Within r²SCAN with independent particles and HSE06's gap, Na3Ga3S4 (C2/m, monoclinic) (gap: HSE06, wavelength: 1550, thickness: 500) is found to have an absorption coefficient at 1550 nm of 0.00 per μm, a limiting solar efficiency of a film 500 nm thick of 19.8 % and an electronic permittivity by independent particles of 5.71.